DFT results

a-InGaZnO4 at a low density of 5.24 g/cm³, O atom (bonded to 1 In, 1 Ga and 1 Zn; 3.27 Å from the defect) at an O vacancy (charge 0; the missing O was bonded to 1 In, 1 Ga and 1 Zn; nearest metals Ga at 1.5 Å, Zn at 1.7 Å, In at 2.3 Å, Zn at 3.0 Å and Zn at 3.2 Å)
functional: r²SCAN
remark: such values missed their lab check; a learned potential made the glass; the structure isn't a minimum in HSE06
oxygen-17 quadrupolar coupling C_Q: 5.01 MHz
EFG asymmetry parameter η: 0.36